r2SCAN+rVV10 run on bare Ta(110), surface Ta atom (bonded to 10 Ta, and to O and C of the adsorbate; 0.1 Å above the adsorbate-free surface's top heavy atom) beside intact adsorbed acetylacetone (enol), coverage 0.81 per nm² finished: d_min(Ta–Ta) = 2.82 Å, longest Ta–Ta bond length = 3.37 Å, d(Ta–O_ads) = 2.26 Å, d(Ta–C_ads) = 2.30 Å